Calculated properties

We ran HSE06 on a (010) slab of orthorhombic AlCuKF6 (space group #62) (top layer a half-occupied layer of F, then a half-occupied layer of AlF2, a half-occupied layer of F and KCuF2, from the bulk band edges) and found that its VBM depth below vacuum is 9.79 eV.
When the (010) surface of LaCuTeS (space group P21/c) (ending in S over Cu, from the bulk band edges) is calculated with HSE06, the VBM depth below vacuum is 5.52 eV.
When a (201) slab of monoclinic GeVTe6 (space group #12) (top layer a half-occupied layer of Te, then Te, Te, a half-occupied layer of Te and V, from the bulk band edges) is calculated with HSE06, the VBM depth below vacuum is 4.80 eV.
When the (010) surface of LaCO (space group C2/m) (ending in LaCO over LaCO, from the bulk band edges) is calculated with r2SCAN, the VBM depth below vacuum is 5.04 eV.